HSE06@PBE run on (11-20) GaIn2P3 surface (space group P3m1), film thickness 6.1 Å finished: calculated band gap = 1.17 eV
HSE03 run on GaAl3B2As4P2 (space group Cm) finished: calculated band gap = 0.84 eV
r2SCAN+D3(BJ) run on Al2SeS (space group P3m1), atomically thin sheet, 2-layer stack finished: calculated band gap = 2.07 eV
PBEsol0 run on Sn3ZrHf2N8 (space group C2/m) finished: calculated band gap = 1.86 eV